Task: estimate the DFT-LDA result for Ag2HgGeTe4 [I-4, no. 82].
Answer: ΔEf -0.04 eV per atom

Task: estimate the HSE06+D3(BJ) result for InGaSb2Se2Te4 [Pm, no. 6] (remark: doubtful: it includes the strain energy of another functional's geometry).
Answer: ΔEf -0.21 eV per atom

Q: What does WC give for Pb2SnZnSe4 [Pm] (remark: doubtful: it includes the strain energy of another functional's geometry)?
A: The ΔEf is -0.40 eV per atom.

Q: What does DFT-LDA give for MgZnO2 [P-4m2, no. 115]?
A: The ΔEf is -2.18 eV per atom.

Q: What does TPSS give for TiTaCu2Ge4 [P4mm] (remark: doubtful: it includes the strain energy of another functional's geometry)?
A: The ΔEf is -0.32 eV per atom.

Q: What does MACE-MPA-0 (machine-learned potential) give for BaAlSb2O8 [P-3m1, no. 164]?
A: The ΔEf is -1.85 eV per atom.

Task: estimate the PET-MAD-S 1.6 (machine-learned potential) result for Cu2InBTe3Se [P1, no. 1].
Answer: ΔEf -0.17 eV per atom

Q: What does MS2 give for RbKCd2Cl4Br2 [I4/mmm, no. 139]?
A: The ΔEf is -1.47 eV per atom.